First-principles data

At the DFT (r2SCAN) level, a (311) slab of Co2Ta4N (space group Fd-3m, No. 227) shows a surface energy of 3.07 J/m².
According to DFT (r2SCAN), the (100) surface of LiGaO2 (space group I41/amd) has a surface energy of 0.84 J/m².
At the DFT-PBEsol level, a (011) slab of ordered Ge0.5Si0.5O2 (space group C222_1, No. 20) shows a surface energy of 1.35 J/m².
According to r²SCAN+rVV10, a (01-12) slab of Mo2CdMgSr2Ba2O12 (space group R-3, No. 148) (remark: perhaps lowered by a distortion) has a surface energy of 1.34 J/m².